formula	space group	system	theory	electron work function [eV]
Hf-Ti-Al compound HfTi₂Al₄	I4/mmm, #139	(101) slab, 4.1 Å thick	HSE	4.36
ZrPtSi2	Cmcm	(001) surface, 7.8 Å film	HISS	4.47